{"compound": "K₃Na₂OsO₆", "space_group": "C2/m", "method": "r²SCAN", "magnitude of the spin contribution to the osmium magnetic moment in the presence of SOC [Bohr magnetons]": 0.37}
{"compound": "PtRhO₄", "space_group": "I4₁md", "method": "r²SCAN", "magnitude of the spin contribution to the rhodium magnetic moment in the presence of SOC [Bohr magnetons]": 0.31, "net spin moment with SOC [μB per formula unit]": 0.81}
{"compound": "TlCuF₃", "space_group": "I4/mcm", "method": "r²SCAN", "magnitude of the spin contribution to the copper magnetic moment in the presence of SOC [Bohr magnetons]": 0.72}
{"compound": "Fe₂RhPt", "space_group": "Pmmm", "method": "r²SCAN", "magnitude of the spin contribution to the iron magnetic moment in the presence of SOC [Bohr magnetons]": 3.33}
{"compound": "ZrTi5Ir6", "space_group": "Immm", "method": "r²SCAN", "magnitude of the spin contribution to the zirconium magnetic moment in the presence of SOC [Bohr magnetons]": 0.23}
{"compound": "BaHgUBr₆", "space_group": "P3̄1c", "method": "r2SCAN+rVV10", "magnitude of the spin contribution to the uranium magnetic moment in the presence of SOC [Bohr magnetons]": 1.82, "net spin moment with SOC [μB per formula unit]": 1.88}
{"compound": "K₄Pa₃UO₁₂", "space_group": "Im3̄m", "method": "r²SCAN", "magnitude of the spin contribution to the uranium magnetic moment in the presence of SOC [Bohr magnetons]": 0.84, "net spin moment with SOC [μB per formula unit]": 0.94}
{"compound": "Ba₂MnPt₃Sn₄", "space_group": "P4̄m2", "method": "r²SCAN", "magnitude of the spin contribution to the manganese magnetic moment in the presence of SOC [Bohr magnetons]": 4.07, "net spin moment with SOC [μB per formula unit]": 3.83}
{"compound": "WMnAs2", "space_group": "Pmn21", "method": "r²SCAN", "magnitude of the spin contribution to the manganese magnetic moment in the presence of SOC [Bohr magnetons]": 3.36, "net spin moment with SOC [μB per formula unit]": 3.11}
{"compound": "CsCuCmS₃", "space_group": "Cmcm", "method": "r2SCAN+rVV10", "magnitude of the spin contribution to the copper magnetic moment in the presence of SOC [Bohr magnetons]": 0.28, "Cm-site μ_spin magnitude (incl. SO coupling) [Bohr magnetons]": 6.34, "magnitude of the spin contribution to the sulfur magnetic moment in the presence of SOC [Bohr magnetons]": 0.13, "net spin moment with SOC [μB per formula unit]": 5.84}
{"compound": "K₂PaIrO₆", "space_group": "Fm3̄m", "method": "r²SCAN", "magnitude of the spin contribution to the iridium magnetic moment in the presence of SOC [Bohr magnetons]": 0.57}
{"compound": "PaPuS₄", "space_group": "P4/mmm", "method": "r²SCAN", "magnitude of the spin contribution to the protactinium magnetic moment in the presence of SOC [Bohr magnetons]": 0.18, "magnitude of the spin contribution to the plutonium magnetic moment in the presence of SOC [Bohr magnetons]": 4.47, "net spin moment with SOC [μB per formula unit]": 4.79}
{"compound": "Ba3Ce2ThBi6", "space_group": "C2/m", "method": "r2SCAN+rVV10", "magnitude of the spin contribution to the cerium magnetic moment in the presence of SOC [Bohr magnetons]": 0.83}
{"compound": "Fe2PaO4", "space_group": "C2/m", "method": "r2SCAN+U", "magnitude of the spin contribution to the iron magnetic moment in the presence of SOC [Bohr magnetons]": 3.14, "net spin moment with SOC [μB per formula unit]": 7.01}
{"compound": "VPdAu", "space_group": "C2/c", "method": "r²SCAN", "magnitude of the spin contribution to the vanadium magnetic moment in the presence of SOC [Bohr magnetons]": 1.92}
{"compound": "TlCuCrCl6", "space_group": "C2", "method": "r2SCAN+U+rVV10", "magnitude of the spin contribution to the copper magnetic moment in the presence of SOC [Bohr magnetons]": 0.58, "magnitude of the spin contribution to the chromium magnetic moment in the presence of SOC [Bohr magnetons]": 2.71}
{"compound": "Fr₂NaMoCl₆", "space_group": "Fm3̄m", "method": "r2SCAN+U+rVV10", "magnitude of the spin contribution to the molybdenum magnetic moment in the presence of SOC [Bohr magnetons]": 2.15}
{"compound": "MnSc₂NpO₈", "space_group": "Cmmm", "method": "r2SCAN+U", "magnitude of the spin contribution to the manganese magnetic moment in the presence of SOC [Bohr magnetons]": 2.61, "magnitude of the spin contribution to the neptunium magnetic moment in the presence of SOC [Bohr magnetons]": 0.99}
{"compound": "Li₃WF₇", "space_group": "R3m", "method": "r2SCAN+U", "magnitude of the spin contribution to the tungsten magnetic moment in the presence of SOC [Bohr magnetons]": 0.94, "net spin moment with SOC [μB per formula unit]": 1.97}
{"compound": "Mn₂Pt₅Ga", "space_group": "Pbam", "method": "r²SCAN", "magnitude of the spin contribution to the manganese magnetic moment in the presence of SOC [Bohr magnetons]": 4.08}
{"compound": "Gd2H2ICl3", "space_group": "P3m1", "method": "r2SCAN+rVV10", "magnitude of the spin contribution to the gadolinium magnetic moment in the presence of SOC [Bohr magnetons]": 6.82}
{"compound": "K₂ReF₆", "space_group": "P4₂/mnm", "method": "r²SCAN", "magnitude of the spin contribution to the rhenium magnetic moment in the presence of SOC [Bohr magnetons]": 1.46, "net spin moment with SOC [μB per formula unit]": 2.94}
{"compound": "HgFeO3", "space_group": "P21/m", "method": "r2SCAN+U+rVV10", "magnitude of the spin contribution to the iron magnetic moment in the presence of SOC [Bohr magnetons]": 3.50}
{"compound": "Rb₃HgMn₂Br₉", "space_group": "P3̄m1", "method": "r2SCAN+U+rVV10", "magnitude of the spin contribution to the manganese magnetic moment in the presence of SOC [Bohr magnetons]": 4.50}
{"compound": "RaCoO₂Cl", "space_group": "Cmcm", "method": "r2SCAN+U", "magnitude of the spin contribution to the cobalt magnetic moment in the presence of SOC [Bohr magnetons]": 1.73}
{"compound": "Co₂IrGa", "space_group": "F4̄3m", "method": "r²SCAN", "magnitude of the spin contribution to the iridium magnetic moment in the presence of SOC [Bohr magnetons]": 0.34, "net spin moment with SOC [μB per formula unit]": 3.86}
{"compound": "KCr5Te8", "space_group": "C2/m", "method": "r2SCAN+rVV10", "magnitude of the spin contribution to the chromium magnetic moment in the presence of SOC [Bohr magnetons]": 3.20, "magnitude of the spin contribution to the tellurium magnetic moment in the presence of SOC [Bohr magnetons]": 0.17, "net spin moment with SOC [μB per formula unit]": 15.17}
{"compound": "Ca₂MnPt₂", "space_group": "Immm", "method": "r²SCAN", "magnitude of the spin contribution to the manganese magnetic moment in the presence of SOC [Bohr magnetons]": 4.07}
{"compound": "Pd₂Au", "space_group": "Immm", "method": "r²SCAN", "magnitude of the spin contribution to the palladium magnetic moment in the presence of SOC [Bohr magnetons]": 0.11, "net spin moment with SOC [μB per formula unit]": 0.23}
{"compound": "Sr₂CmSbO₆", "space_group": "P2₁/c", "method": "r²SCAN", "Cm-site μ_spin magnitude (incl. SO coupling) [Bohr magnetons]": 6.15}
{"compound": "Cs₂NaCmCl₆", "space_group": "Fm3̄m", "method": "r2SCAN+rVV10", "Cm-site μ_spin magnitude (incl. SO coupling) [Bohr magnetons]": 6.48, "net spin moment with SOC [μB per formula unit]": 6.83}
{"compound": "PbCd₂MnCl₈", "space_group": "P2/m", "method": "r2SCAN+U+rVV10", "magnitude of the spin contribution to the manganese magnetic moment in the presence of SOC [Bohr magnetons]": 4.49}